DFT results

Compound; Space group; System; Method; Energy relative to the R3m (form 1) structure [meV/atom]
wurtzite ZnS; P63mc; started as wurtzite; MACE-MPA-0 (machine-learned potential); 3.76